one additional La atom in an amorphous borosilicate network with four B atoms per 15 Si atoms, Fermi level at the middle of the band gap
functional: HSE06 on r2SCAN geometries
remark: not checked against measurements; the glass is a bond-switching model
lowest-energy charge state: 1 e